First-principles data

r2SCAN+rVV10//rev-vdW-DF2 predicts that the reaction Rh(C2H4)2(acac)* → Rh(C2H4)(acac)* + C2H4* on Rh(211) precovered with 7.9 O per nm² (1.78 nm² cell, acac: acetylacetonate) (remark: the same calculation in rev-vdW-DF2 missed its lab check on clean surfaces' barriers; the surface itself rearranges; DFT didn't follow the whole path; the slab's lower magnetic state isn't used) has an E_a from the adsorbed reactant of 0.94 eV. LAK on r2SCAN geometries gives a Ga atom (bonded to 5 O; to 4 O without the defect; 3.58 Å from the defect) at an O vacancy (charge 0; the missing O was bonded to 3 Ga; nearest metals Ga at 1.6 Å, Ga at 2.0 Å, Ga at 2.1 Å, In at 3.3 Å and Ga at 3.4 Å) in non-crystalline In-Ga oxide of metal composition In:Ga = 1:2 (remark: such values missed their lab check; a learned potential made the glass; includes a lasting rearrangement of the glass) a nuclear quadrupole coupling constant C_Q of ⁷¹Ga of -15.5 MHz. DFT-r2SCAN gives the sulfur recoil atom in molybdenum disulfide (2H phase, Mo coordination 3, 150 atoms, 0 K, r2SCAN+rVV10 a and c, recoil ~3° from the direction opposite one bond, 98° from the nearest bond, polar angle 133° from c, impact parameter 0.2 Å relative to the S atom 4.8 Å ahead, one trajectory, recoil energy 9.09 eV) (remark: not checked against measurements) a total formation energy of the relaxed residual defects of 6.01 eV. ωB97M-V/SMD//B3LYP-D4 with 12 explicit outer waters plus a DLPNO-CCSD(T) correction found without them gives the reaction of [Sn(H₂PO₄)(H₂O)₄]⁺ with H₂PO₄⁻ in water yielding dissolved [Sn(H₂PO₄)₂(H₂O)] plus 3 H₂O (ligand, in any protonation state: phosphate) (remark: the same calculation in ωB97M-V/SMD missed its lab check; the method's mean absolute error on like measurements is 2.3 log units) a log10 K_assoc at T = 25 °C of 1.7. LAK on r2SCAN geometries gives an O atom (bonded to 2 In and 1 Zn; to 2 In and 2 Zn without the defect; 2.15 Å from the defect) at an O vacancy (charge +2; the missing O was bonded to 4 In; nearest metals In at 2.4 Å, In at 2.4 Å, In at 2.7 Å, In at 2.9 Å and Zn at 3.6 Å) in non-crystalline In-Zn oxide of metal composition In:Zn = 2:1 (remark: such values missed their lab check; a learned potential made the glass) a C_Q (e²qQ/h) of ¹⁷O of 4.74 MHz. DFT-r2SCAN gives a Ga atom (bonded to 5 O; 3.48 Å from the defect) at interstitial H (charge -1; as a hydroxyl; nearest metals In at 2.8 Å, In at 2.8 Å, In at 3.0 Å, In at 3.0 Å and In at 3.2 Å) in amorphous In-Ga oxide (In:Ga = 2:1) (remark: not checked against measurements; a learned potential made the glass; metals trap two of the electrons, and in HSE06 such forms are almost never as stable as charge +1; includes a lasting rearrangement of the glass; without the cell's charged background, about 0.2 eV higher per unit of positive charge; with the core hole its sign may differ) an initial-state chemical shift of the Ga 1s binding energy from its mean in the defect-free film of 0.10 eV and an initial-state Ga 1s core-level binding energy shift relative to the same atom in the defect-free structure of -0.04 eV. HSE06 on r2SCAN geometries predicts that the F-43m CdTe host with chlorine incorporated at 6.25% of the tellurium lattice positions (9.0×10²⁰ cm⁻³) (periodic impurity array (q = 0), undoped r2SCAN+rVV10 latt. params., w/o SOC) (remark: not checked against measurements) has an electron–dopant scattering potential (rms matrix element × cell volume) for states 0.96 Å⁻¹ apart and 1.06 eV from the band edge of 110 eV Å³. LDA on r2SCAN+rVV10 geometries gives a shorted capacitor of wurtzite GaN (0001) between MoO2-ended SrMoO3(001) electrodes (8 cation planes thick, cubic perovskite SrMoO3 strained to fit the film, abrupt single-domain model) (remark: the same calculation in HSE06 missed its lab check; a band edge is near the Fermi level in r2SCAN+rVV10, so carriers may spill into the film; in GaN, electron barriers came out too high and hole barriers too low) an electron barrier height for polarization directed away from the interface of 1.25 eV, an electron barrier height for polarization directed toward the interface of 0.16 eV, a p-type SBH (polarization away from the interface) of 0.74 eV and a p-type Schottky barrier with polarisation pointing towards the interface of 1.83 eV. r2SCAN+rVV10 predicts that the reaction O-H* + WF6 → O-WF5* + HF (first ligand exchange) on hydroxylated m-HfO₂(1̄11) with 2.3 terminal and 2.3 bridging OH groups per nm² (in-plane supercell area 1.31 nm²) (remark: not checked against measurements; a surface atom is also pulled from its site; other bonds change too) has an energy change on going from the separated reactants to the separated products of -2.16 eV. r2SCAN+rVV10 + harmonic transition-state theory on rescaled rev-vdW-DF2 geometries and vibrations predicts that inward diffusion of P at the Si/Ti-terminated Ti5Si3(0001) surface (2.1 P atoms/nm², from its most stable site on the surface to that up to 2.15 Å deep) (remark: not checked against measurements; the slab may have a lower magnetic state) has a lg(k/s⁻¹) at 200 °C of -13.3, a lg(k/s⁻¹) at 300 °C of -8.8 and a lg(k/s⁻¹) at 400 °C of -5.7. r2SCAN+rVV10 with HSE06 band edges gives a nitrogen interstitial in ordered Mg₀.₇₅Cd₀.₂₅Te in P4̄3m (alloy with an ordered atomic arrangement) (remark: a lower state may be missing; a charge may not be stable; a further charge may be stable) a lowest charge state that is stable of -3 e. DD-RSH-CAM gives a rhenium atom occupying an indium lattice site in ordered In₀.₂₅Al₀.₇₅As in P4̄3m (alloy with an ordered atomic arrangement) a r_min(Re–As), charge state q = +2 of 2.41 Å, a Re displacement from the ideal lattice site, charge state +2 of 0.02 Å, a r_min(Re–As), charge state q = +1 of 2.41 Å, a Re displacement from the ideal lattice site, charge state +1 of 0.02 Å, a r_min(Re–As), charge state q = 0 of 2.41 Å and a Re displacement from the ideal lattice site, charge state 0 of 0.02 Å. PBE0-D3(BJ)//ωB97X-D3(BJ) (ωB97X-V for some structures) gives the gas-phase ligand exchange W((CH3)3CN)2(N(CH3)2)2 + AlH3 → WH((CH3)3CN)2(N(CH3)2) + AlH2(N(CH3)2) (remark: not checked against measurements) a H(TS) − ΣH(isolated starting reactants) at 298 K for step 2 of 2 on the singlet path of -103.2 kJ/mol. binary-encounter-Bethe (BEB) theory on G0W0 levels//ωB97X-D3(BJ) predicts that gaseous BMe2(OPh) (name: dimethyl(phenoxy)borane) (remark: not checked against measurements) has a peak position of the electron-impact ionization cross section of 74 eV. PBEsol on HSE06 geometries predicts that a hydrogen interstitial in germanium (at the measured lattice, charge 0, spin 1/2, about D3d symmetry, nucleus: Ge with 4 Ge at 2.44 to 2.45 Å, 7.66 Å from the atom with the most spin, mean of 6 alike) (remark: this charge is never the stable one; probably depends on the cell's size; the isotropic part lacks core polarization) has an a_iso(⁷³Ge) of -9.23 MHz and a ⁷³Ge dipolar hyperfine constant T (A∥ = a_iso + 2T) of -0.02 MHz. optB88-vdW on rev-vdW-DF2 geometries predicts that an ordered monolayer of the carboxylic acid C7H6O2 (R-COOH → RCOO* + ½ H2, R = phenyl) on bare W(110) (4.04 molecules per nm², 2 per cell) (remark: this kind of calculation missed its lab check; such changes were mostly too negative; noisy by about 0.05 eV; a carboxylate has bent over, and binds through its carbon too; a ring has leant over, and binds through its carbons) has a work function difference (coated minus uncoated) of -1.51 eV. PBEsol ΔSCF on r2SCAN+rVV10 geometries gives an O atom (in C12H9Co2O6; bonded to C, and to Si of the surface; O-C 1.23 Å, O-surface Si 1.74 Å) of reacted dicobalt hexacarbonyl tert-butylacetylene (split into C12H9Co2O6 (on N and Si) and H (on N)) on bare (0001)-oriented β-Si₃N₄ surface (adsorption density 0.67 nm⁻²) (remark: not checked against measurements; the surface is metastable, as it has a lower form; other products may be lower) a core-level O 1s binding-energy shift (relative to O bonded to C in gaseous CCTBA) of -0.35 eV. DFT-r2SCAN predicts that the Cl_O defect in amorphous InGaZnO₄ (O site, d(O–In) = 2.06, 2.21, 2.24 Å and d(O–Zn) = 2.16 Å in the defect-free structure) (remark: a learned potential made the glass; not checked against measurements; one site in one model; includes a lasting rearrangement of the glass) has a Fermi level, counted upwards from the conduction band minimum, at which the ion takes two electrons and parts into a neutral O vacancy and a distant ion (charge +1) of 0.49 eV. r2SCAN-D4//ωB97X-D3(BJ) predicts that the gas-phase reaction Mo(MeCp)(CO)2(NO) + Si(NH2)4 → Mo(NHSi(NH2)3)(CO)2(NO) + MeCpH (second reactant: a molecular model of an amino group; surface modeled: silicon nitride; MeCpH: 1-methylcyclopentadiene) (remark: not checked against measurements; the new group bends back onto the metal, which a surface may not allow) has a ΔH_rxn at 298 K of 93.9 kJ/mol. rev-vdW-DF2 predicts that cleavage of TiCl₄* into TiCl₃* + Cl* on an Al₃Ti(110) slab terminated by Al and pre-covered by 5.7 C₂H₅ per nm² (slab cell with a surface area of 1.4 nm²) (remark: this method missed its lab check on clean surfaces' barriers; the program warned about an electronic state; the layer rearranges into a higher form than its reference, and a lower one may exist; only an estimate, as no saddle converged) has an E_a from the adsorbed reactant of 1.36 eV and a TS energy vs. gas-phase reactant of 0.99 eV. DFT-HSE06 gives the complex formed by a scandium atom occupying a silicon lattice site and a beryllium atom occupying a silicon lattice site in 4H-silicon carbide (ground-state configuration in each charge state) (remark: it may have changed its form; not checked against measurements) a ΔE_form (+2% biaxial strain, (001) plane, q = -1, E_F at VBM) of -228 meV. ωB97M-V/SMD//B3LYP-D4 with no outer waters gives the aqueous conversion of [Co(C9H6NO)(H2O)4]⁺ (octahedral, quartet, ligand bound by 1 phenolic O and 1 ring N) to [Co(C9H6NO)(H2O)3]⁺ (trigonal bipyramidal, quartet, ligand bound by 1 phenolic O and 1 ring N) (balanced by liquid water; ligand, in any protonation state: 8-hydroxyquinolinate) (remark: not checked against measurements) a ΔG°(25 °C) of 13.6 kJ/mol. DFT-r2SCAN gives cobalt disilicide in Fm3̄m (fluorite structure, (111)[11̄0] shear, other stress components relaxed) a linear-elastic shear modulus of 62 GPa. PBEsol on r2SCAN+rVV10 geometries predicts that the TaN/o-Hf₀.₅Zr₀.₅O₂/TaN stack in short circuit ((001)-oriented Pca2_1 film, Ta-terminated (111) electrodes) (8 cation planes thick, ordered alloy, rock-salt TaN strained to fit the film, abrupt single-domain model, polarization counted from cubic fluorite, with 1/2 O removed and 1/2 N added for each outermost cation at its top interface) (remark: not checked against measurements; an electrode reconstructed; a band edge is near the Fermi level in r2SCAN+rVV10, so carriers may spill into the film; electrons in the film probably pin an interface's barrier; such voltages were far off in lab checks, mostly with the wrong sign) has a built-in bias from the top-minus-bottom electron barrier difference at zero electric displacement of -0.51 V. r2SCAN on HSE06 geometries predicts that an iridium atom occupying a zirconium lattice site in monoclinic zirconia (charge +3, spin 2, about C1 symmetry, nucleus: Zr with 7 O at 2.04 to 2.26 Å, 3.23 Å from the atom with the most spin) has a Voronoi spin population of the atom of 0.001 electrons. rev-vdW-DF2 gives solid Ce2(dme)3(hfac)6 (molecular crystal, space group P21/c, 2 formula units per primitive cell, an ordered model of a disordered crystal) a d_avg(Ce–O) of 2.543 Å, a shortest non-bonded F...H distance between molecules of 2.39 Å, a shortest non-bonded F...C distance between molecules of 3.12 Å and a smallest intermolecular F–F separation of 2.83 Å. r2SCAN with HSE06 band edges gives an argon interstitial in tungsten trioxide in P2₁/c (dopant-favourable growth limit, μ_Ar − μ_Ar(elemental) = 0 eV) (remark: a lower state may be missing; not checked against measurements) a formation energy at the VBM for charge state 0 of 2.50 eV and a defect formation energy at mid-gap of 2.50 eV. DFT-r2SCAN predicts that diffusion of interstitial iron in vanadium nitride in P6̄m2 (remark: not checked against measurements) has an activation energy for migration in three dimensions of 2.14 eV and a solution energy at the highest saddle point, relative to bulk Fe of 10.17 eV. HSE06 ΔSCF on r2SCAN geometries gives a Zn atom (neighbours O at 1.94, 1.95 and 1.98 Å; H at 1.64 Å; nearest metal Zn at 2.59 Å; 1.64 Å from the defect) at interstitial H (charge -1; as H on metal; nearest metals Zn at 1.6 Å, Zn at 1.7 Å, Zn at 2.4 Å, Zn at 2.4 Å and Zn at 3.0 Å) in non-crystalline Ga-Zn oxide of metal composition Ga:Zn = 1:5 (remark: not checked against measurements; a learned potential made the glass; usually not the lowest form at this charge; without the cell's charged background, about 0.2 eV higher per unit of positive charge) a Zn 2p binding energy relative to the average for zinc in the defect-free film of 0.15 eV. DD-PBE0 on HSE06 geometries gives the complex formed by interstitial carbon and substitutional arsenic in diamond (carbon) (charge 0, spin 1/2, about Cs symmetry, nucleus: As with 5 C at 1.79 to 2.01 Å, part of the defect, 2.41 Å from the atom with the most spin) (remark: its atoms moved far from the named sites) an eQV_zz/h at the ⁷⁵As nucleus of -36.8 MHz and a Voronoi spin population of the atom of 0.004 electrons. DFT-r2SCAN predicts that interstitial C in MoN in Pnma (another low site, C takes a site of N and pushes that atom out, C next to 6 Mo, host N displaced off the lattice sites, 0.07 Å from the nearest ideal N site) has a net Bader charge of carbon of -1.36 e and a V_Bader(C) of 9.1 Å3. RPBE gives diffusion of the Al self-interstitial along the coincidence interface of RuAl(110) with Ta-terminated WC-type TaN(0001) (coincidence-site match of 6:10 surface cells, θ = 24.7°, TaN strain 1.6%, -0.5%) (remark: the same calculation in r2SCAN missed its lab check; an idealized interface; the defect's lowest form includes an antisite, and might come apart; a path might leave an antisite behind) a migration barrier in the easiest direction minus the bulk's, plus the segregation energy of -0.53 eV.